DFT results

Hf2C (hafnium carbide) [No. 164]
functional: GGA-PBEsol
energy of formation: -0.68 eV per atom

ordered Hg0.8Cd0.2Te [No. 119]
functional: GGA-PBEsol
energy of formation: -0.19 eV per atom

Cr-Re-Ni compound CrReNi8 [No. 83]
functional: GGA-PBEsol
energy of formation: -0.05 eV per atom

La3Y2LuSb3As3 [No. 8]
functional: vdW-DF-cx
remark: doubtful: it includes the strain energy of another functional's geometry
energy of formation: -1.36 eV per atom

La-Y-Ag-Zn compound LaYAgZn [No. 99]
functional: HSE
remark: doubtful: it includes the strain energy of another functional's geometry
energy of formation: -0.33 eV per atom

Al2B3N4P [No. 44]
functional: r²SCAN
energy of formation: -0.87 eV per atom

Ti6CoSe2 (titanium cobalt selenide) [No. 189]
functional: mBEEF
energy of formation: -0.67 eV per atom

HfSn3S3Se5 [P3m1]
functional: DFT-LDA
energy of formation: -0.67 eV per atom

NaClF [No. 139]
functional: RPA@r2SCAN
energy of formation: -1.94 eV per atom

Na2SnZrSe4 (sodium tin zirconium selenide) [No. 10]
functional: GGA-PBEsol
energy of formation: -1.07 eV per atom

NaCuHgSnSe4 [I-4]
functional: HSE
energy of formation: -0.53 eV per atom

Ti2VC (titanium vanadium carbide) [No. 194]
functional: SCAN+rVV10
remark: doubtful: it includes the strain energy of another functional's geometry
energy of formation: -0.38 eV per atom

Zr3Pt3GeSi2 [No. 44]
functional: optB88-vdW
remark: doubtful: it includes the strain energy of another functional's geometry
energy of formation: -0.99 eV per atom

Mg2CdHgSSe3 [No. 38]
functional: LAK
energy of formation: -0.96 eV per atom

Ti-Ru compound TiRu5 [No. 65]
functional: r2SCAN+SOC
energy of formation: -0.12 eV per atom

BaCuAlSi2 [I-4m2]
functional: MS-B86bl
energy of formation: -0.26 eV per atom

Cd3ZnS2Te2 [No. 160]
functional: optB86b-vdW
remark: doubtful: it includes the strain energy of another functional's geometry
energy of formation: -0.53 eV per atom

Ru-Ir compound Ru3Ir [No. 25]
functional: HSE
remark: doubtful: it includes the strain energy of another functional's geometry
energy of formation: -0.03 eV per atom

ordered WSi0.5Ge0.5 [No. 65]
functional: PET-OMat-S (machine-learned potential)
energy of formation: 0.34 eV per atom

Cd2Sn2As2PSb [No. 5]
functional: DFT-LDA
energy of formation: -0.05 eV per atom

SrInO6I [P312]
functional: GAM
energy of formation: -1.23 eV per atom

YAu4Sn [P6/mmm]
functional: PET-OMat-S (machine-learned potential)
energy of formation: -0.49 eV per atom

LuHBr [No. 166]
functional: rVV10
energy of formation: -1.31 eV per atom

CaCsSCl [No. 160]
functional: optPBE-vdW
energy of formation: -2.14 eV per atom